Calculated properties

Calculations on polar orthorhombic (Pca21) Hf0.5Zr0.5O2 with Sc on 9.38% of the cation sites and V on 9.38% of the cation sites (stress-free, one quasi-random Hf13Zr13Sc3V3O64 cell, single domain, axis 1 the long one and 3 along the polarization as counted from fluorite) with DFT (PBEsol) (remark: not checked against measurements; uncertain, as one strain is very soft) yield a piezoelectric strain coefficient d31 of -3.8 pm/V, a piezoelectric strain coefficient d32 of -0.1 pm/V, a piezoelectric strain coefficient d15 of -62.4 pm/V and a piezoelectric strain coefficient d24 of -19.7 pm/V.